With WC, we obtain for cubic BTaO$_{4}$ (#216) (remark: doubtful) a CBM effective mass of 5.83 m₀.
With HSE06, we obtain for monoclinic AgSbS (#12) (remark: doubtful: the gap is so narrow that the bands may be inverted) a CBM effective mass of 0.23 m₀.